With HSE06, we obtain for hexagonal LiZnSb a volume per atom of 20.4 Å³/atom.

Calculations on CrRh7Se36Cl24 [P1, #1] with r2SCAN+rVV10 yield a shear modulus μ of 9 GPa and an elastic modulus (E) of 23 GPa.

Calculations on PuNi2Ga [P63/mmc] with r2SCAN+rVV10 yield a theoretical bandgap energy of 0.00 eV.

With r2SCAN+rVV10, we obtain for Zr2AlN MAX phase (10-10) a work function of 3.72 eV.